DFT results

Compound, Case, Theory, Remark, Result
a-InGaZnO4 with a surface OH coverage of 6.9 per nm², "bis(ethylcyclopentadienyl)ruthenium adsorbed on a full inhibitor layer of aniline (bound by aniline + OH* → C6H6N* + H2O; 4.3 per nm²), A = 1.16 nm² per cell", transition-state theory on rev-vdW-DF2//r2SCAN+rVV10, not checked against measurements; one patch of a glass that a learned potential made; the slab has a lower form; with estimated vibrations, "activation energy for molecular desorption from the Arrhenius equation at 250 °C 0.55 eV; 150 °C rate constant for desorption as the intact molecule, as log10(k/s⁻¹) 11.6; 250 °C rate constant for desorption as the intact molecule, as log10(k/s⁻¹) 12.9"
"(NH2 + H)/Si(100)-(2×1) (1 NH2 and 1 H per dimer, all NH2 on the same side of the row)", "reaction N-H* + Hf(NMe2)4 → N-Hf(NMe2)3* + HNMe2 (Hf(NMe2)4 = tetrakis(dimethylamido)hafnium) at a full inhibitor layer of butanethiol (bound by BuSH + NH2* → C4H9S* + NH3; 3.4 per nm²), less one molecule per cell,, supercell area 1.18 nm², p_gas = 10 Pa", transition-state theory on HSE06-D3(BJ)//r2SCAN+rVV10, not checked against measurements; an unconfirmed saddle; with estimated vibrations, "Arrhenius activation energy for reaction from the adsorbed state (250 °C) 0.86 eV; log k (base 10, k in s⁻¹) for the surface reaction from the adsorbed state at 250 °C 0.3; log10(k_−1/s⁻¹) for the reverse step at 250 °C 9.1; log10 of the reactive sticking probability at 250 °C -11.6"
W(110) (clean surface), "reaction MoO2Br2 → MoO2Br* + Br* at a full inhibitor layer of bis(dimethylamino)dimethylsilane (bound by SiMe2(NMe2)2 → SiC4H12N* + C2H6N*; 1.3 per nm²), less one molecule per cell,, A = 1.48 nm² per cell", r2SCAN+rVV10, an unconfirmed saddle; other bonds change too, Mo–Br distance of the forming or breaking bond in the activated complex 2.66 Å; Br–W distance of the forming or breaking bond in the activated complex 3.20 Å
bare Cu(111), "reaction C5H9O2* → C5H9O* + O* at a full inhibitor layer of pivalic acid (bound by tBuCOOH → C5H9O2* + ½ H2; 3.4 per nm²), 1.48 nm² cell", rev-vdW-DF2//r2SCAN+rVV10, r2SCAN+rVV10 missed its lab check on layers' densities and losses; other bonds change too; the products may lie far above their lowest places, ΔE_rxn to the adsorbed products 1.62 eV
"aminated monoclinic HfO2(001), with 3.8 bridging NH2 and 3.8 bridging OH per nm²", "HfCl4 adsorbed on a full inhibitor layer of aniline (bound by aniline + NH2* → C6H6N* + NH3; 3.8 per nm²), less one molecule per cell,, 1.06 nm² cell", optB88-vdW//r2SCAN+rVV10, not checked against measurements; the slab has a lower form, E_ads of the molecule (negative = bound) -1.80 eV
hydroxylated wurtzite ZnO(0001) (5.6 bridging OH/nm²), "reaction O-[C3H9Si]* + Ru(EtCp)2 → O-Ru(EtCp)* + [C3H9Si]EtCp (Ru(EtCp)2 = bis(ethylcyclopentadienyl)ruthenium) at a full inhibitor layer of (dimethylamino)trimethylsilane (bound by SiMe3(NMe2) + H* → SiC3H9* + C2H7N; 2.8 per nm²), supercell area 1.44 nm², p_gas = 10 Pa", transition-state theory on r2SCAN+rVV10, "not checked against measurements; from a constrained structure, not a true saddle; the polar slab has an unscreened field; with estimated vibrations", "log10 of the attempt frequency for reaction from the adsorbed state in s⁻¹ at 250 °C 13.6; log k (base 10, k in s⁻¹) for the surface reaction from the adsorbed state at 250 °C -43.2"
Mo(110) (clean surface), "reaction C4H9S* → C4H9* + S* at a full inhibitor layer of butanethiol (bound by BuSH → C4H9S* + ½ H2; 5.9 per nm²), A = 1.54 nm² per cell", transition-state theory on r2SCAN+rVV10, this method missed its lab check on layers' densities and losses; a structure isn't fully relaxed; the products may lie far above their lowest places; with estimated vibrations, log10(k_−1/s⁻¹) for the reverse step at 250 °C 2.4
a-SiO2 with a surface OH coverage of 4.1 per nm², "dicarbonyl(cyclopentadienyl)cobalt adsorbed on a full inhibitor layer of bis(dimethylamino)dimethylsilane (bound by SiMe2(NMe2)2 + H* → SiC4H12N* + C2H7N; 2.1 per nm²), less one molecule per cell,, A = 1.45 nm² per cell", r2SCAN+rVV10, not checked against measurements; one patch of a glass that a learned potential made; the reference layer relaxed to a lower form; the slab has a lower form, E_ads of the molecule (negative = bound) -0.67 eV
clean (100) surface of TiN, "tricarbonyl(trimethylenemethane)ruthenium adsorbed on a full inhibitor layer of benzoic acid (bound by PhCOOH → C7H5O2* + ½ H2; 5.6 per nm²), less one molecule per cell,, A = 1.78 nm² per cell", optB88-vdW//r2SCAN+rVV10, not checked against measurements, E_ads of the molecule (negative = bound) -0.52 eV
amorphous MoO3 with 4.1 OH per nm² (a model of molybdenum's native oxide), "reaction Ru(tmm)(CO)3 → Ru(tmm)(CO)2* + CO (Ru(tmm)(CO)3 = tricarbonyl(trimethylenemethane)ruthenium), 1.46 nm² cell, gas at 10 Pa", transition-state theory on HSE06-D3(BJ)//r2SCAN+rVV10, "r2SCAN+rVV10 missed its lab check on sticking probabilities; an approximate top, which may be no true saddle; its electronic state is in doubt; one patch of a glass that a learned potential made", "log k (base 10, k in s⁻¹) for the surface reaction from the adsorbed state at 250 °C -2.9"
bare Co(0001), "reaction Co(CO)3(NO) → Co(CO)2(NO)* + CO*, 0.84 nm² cell, gas at 10 Pa", transition-state theory on rev-vdW-DF2//r2SCAN+rVV10, this method missed its lab check on sticking probabilities, "log k (base 10, k in s⁻¹) for the surface reaction from the adsorbed state at 250 °C 12.0"
amorphous TiO2 slab with a surface OH density of 4.1 nm⁻² after a single ligand exchange between (NtBu)2(NMe2)2Mo and O-H* giving O-Mo(NtBu)2(NMe2)* and Me2NH, "reaction Mo(NtBu)2(NMe2)* + H2 → MoH(NtBu)2* + HNMe2 (with further changes of bonds), supercell area 1.46 nm², p_gas = 10 Pa", transition-state theory on rev-vdW-DF2//r2SCAN+rVV10, not checked against measurements; one patch of a glass that a learned potential made; other bonds change too; the precursor's own reaction is doubtful, "Arrhenius activation energy for reaction from the adsorbed state (250 °C) 0.51 eV; log k (base 10, k in s⁻¹) for the surface reaction from the adsorbed state at 250 °C 6.3; log10(k_−1/s⁻¹) for the reverse step at 250 °C 4.4; Arrhenius desorption energy E_des of the gaseous product, T = 250 °C 0.80 eV; log10(k_des/s⁻¹) of the gaseous product at 250 °C 9.6; log10 of the reactive sticking probability at 250 °C -7.9"